Calculated properties

W3MoGe4Si4 (space group No. 99), neutral Ge vacancy (V_Ge) (next to 1 Mo, 5 Si and 4 W), 48 atoms per supercell, pure elements as reference; hybrid DFT (HSE06) (remark: doubtful: it includes the strain energy of another functional's geometry); E_f: 2.30 eV
hafnium tantalum vanadium carbide (HfTa4VC4) (space group No. 166), neutral vanadium on the Hf site, 40 atoms per supercell, pure elements as reference; PET-OMat-S (machine-learned potential); E_f: 1.30 eV
Ge11Si (space group R3), neutral Ge vacancy (site 4 of 7), 48-atom cell, Si-rich; AM05 (remark: doubtful: it includes the strain energy of another functional's geometry); E_f: 2.25 eV
rubidium chromium hydride (Rb2CrH5) (space group No. 123), neutral Rb vacancy (V_Rb), 32 atoms per supercell, pure elements as reference; DFT-PBEsol (remark: not the ground state); E_f: 3.06 eV
In2GaSe2S (space group No. 156), neutral S on the Ga site (S_Ga) (site 1 of 2), 36 atoms per supercell, pure elements as reference; HSE06+D3(BJ) (remark: doubtful: it includes the strain energy of another functional's geometry); E_f: 2.60 eV
intermetallic Co3Pt2Cu3 (space group No. 47), neutral Co on the Cu site (Co_Cu) (next to 4 Co, 4 Cu and 4 Pt), 32 atoms per supercell, pure elements as reference; DFT-PBEsol; E_f: 0.04 eV
intermetallic CaAgBi (space group No. 36), neutral Cu interstitial (Cu_i), 24 atoms per supercell, pure elements as reference; DFT (r2SCAN); E_f: 1.55 eV
PbFCl-type calcium hydride chloride, neutral H vacancy (V_H), 48 atoms per supercell, pure elements as reference; DFT (r2SCAN); E_f: 1.49 eV
titanium ruthenium cobalt germanide (TiRuCoGe) (space group No. 216), neutral Ru vacancy (V_Ru), 32 atoms per supercell, pure elements as reference; DFT-PBEsol; E_f: 0.47 eV
In4Al3P6As (space group No. 160), neutral In vacancy (V_In) (site 2 of 4), 42 atoms per supercell, pure elements as reference; mBEEF (remark: doubtful: it includes the strain energy of another functional's geometry); E_f: 4.86 eV
Y3Rh8Ga (space group Cm), neutral Y vacancy (next to 3 Ga, 12 Rh and 1 Y), 36-atom cell, from the pure elements; PET-OMAD-S (machine-learned potential); E_f: 3.54 eV
intermetallic Sr7Au3 (space group No. 186), neutral Sr vacancy (V_Sr) (site 3 of 3), strontium-rich, 40 atoms/cell; DFT-PBEsol; E_f: 1.17 eV